First-principles data

At the HSE06 on r2SCAN geometries level, an In atom (neighbours O at 2.17, 2.17, 2.20, 2.20 and 2.20 Å; H at 1.94 Å; nearest metal Zn at 2.99 Å; 1.94 Å from the defect) at an O vacancy holding one H (charge 0; as H on metal; the missing O was bonded to 2 In and 1 Ga; nearest metals Ga at 1.7 Å, In at 2.0 Å, In at 2.4 Å, Ga at 3.3 Å and Zn at 3.4 Å) in amorphous InGaZnO4 (cooled at 3 K/ps) (remark: not checked against measurements; a learned potential made the glass; it may ionize in a larger cell; this method's Ga and In couplings were 30 to 70% too small in two measured radicals; the isotropic part lacks core polarization; this form is never the stable one in HSE06) shows a ¹¹⁵In isotropic hyperfine coupling constant of 495 MHz, a ¹¹⁵In hyperfine coupling tensor principal component (smallest in magnitude) of 475 MHz, an intermediate-magnitude principal value of the ¹¹⁵In hyperfine tensor of 476 MHz and a ¹¹⁵In hyperfine interaction along the principal axis of strongest coupling of 534 MHz.